Calculated properties

Compound & System & Method & Remark & Pd 3d5/2 binding energy (referenced to the Fermi level, calibrated to one measured line) [eV] & Pd 3d5/2 BE shift from the substrate signal [eV] & Initial-state contribution to the Pd 3d5/2 core-level shift relative to the substrate peak [eV] & Pd 3d5/2 final-state shift vs. the substrate line [eV] \\
\hline
bare Pd(111) & surface Pd atom (bonded to 9 Pd, and to Si of the adsorbate; level with the adsorbate-free surface's top heavy atom; one of 2 alike) beside reacted SiHCl3 (split into Cl3Si (on Pd) and H (on Pd)), coverage 0.95 per nm² & r2SCAN ΔSCF on r2SCAN+rVV10 geometries & its lab check passed, but had no case like this; other products may be lower & 335.43 & 0.35 & -0.13 & 0.48 \\